DFT results

r2SCAN+rVV10 run on HgTe3 (space group Im-3m), (411) surface finished: surface energy per unit area = 0.3 J/m²
r²SCAN run on monoclinic SnGa2MoTa8(102) surface (space group C2/c, no. 15) finished: vacuum work function = 4.0 eV
Boltzmann equation in r2SCAN+U run on orthorhombic CuLuO3 (space group Pnma, no. 62) finished: off-diagonal share of the phonon thermal conductivity at 300 K in an r2SCAN+U BTE calculation = 4.43 %, lattice thermal conductivity anisotropy κ_max/κ_min at 300 K (r2SCAN+U, BTE) = 2.03, minimum over directions of the lattice thermal conductivity κ_l at 300 K from Boltzmann transport using r2SCAN with a Hubbard U correction = 5.01 W/m·K, average phonon linewidth-to-frequency ratio at 300 K from the Boltzmann transport equation with r2SCAN+U = 1.57 %, κ_l,avg (300 K, phonon BTE, r2SCAN+U) = 7.12 W/m·K
r²SCAN run on trigonal Ti2Mg6ScLiC (space group P3m1, no. 156) finished: enthalpy of formation = -0.2 eV per atom
r2SCAN+rVV10 run on cubic HgNa (space group Pm-3m, no. 221) finished: enthalpy of formation = -0.2 eV per atom; vs expt.: HgNa (Cmcm): formation enthalpy -42.6 kJ/mol (298 K)
GGA-PBEsol run on Li5Ge4 (space group Amm2) finished: bulk elastic modulus = 40 GPa
r²SCAN run on orthorhombic WHfLi2N4 (space group Pmn21, no. 31) finished: enthalpy of formation = -1.1 eV per atom
HSE run on orthorhombic WBaNF5 (space group Pmn21, no. 31) finished: high-frequency dielectric constant = 2.71, min. optical phonon freq. (Γ point) = 37 cm^-1, highest zone-centre phonon wavenumber with the longitudinal-optical (LO) correction = 1091 cm^-1